Simulation summary

- PaAcBa$_2$As$_4$ (P2/m, no. 10): r2SCAN+rVV10 mean Bader basin volume (Ba) 29.0 Å³, mean Bader basin volume (Ac) 26.4 Å³, mean Bader basin volume (Pa) 22.6 Å³, mean Bader basin volume (As) 37.6 Å³
- HoBaLiTe$_3$ (Cmcm, no. 63): r2SCAN+rVV10 mean Bader basin volume (Li) 3.7 Å³, mean Bader basin volume (Ba) 28.7 Å³, mean Bader basin volume (Ho) 17.4 Å³, mean Bader basin volume (Te) 46.7 Å³
- C$_{10}$H$_2$N$_4$O$_8$Pb$_3$ (C2/c, no. 15): r2SCAN+rVV10 mean Bader basin volume (Pb) 24.0 Å³, mean Bader basin volume (C) 7.0 Å³, mean Bader basin volume (O) 15.4 Å³, mean Bader basin volume (N) 13.9 Å³, mean Bader basin volume (H) 6.9 Å³
- PtY$_2$S (R$\bar{3}$m, no. 166): r²SCAN mean Bader basin volume (Y) 15.2 Å³, mean Bader basin volume (Pt) 33.2 Å³, mean Bader basin volume (S) 28.6 Å³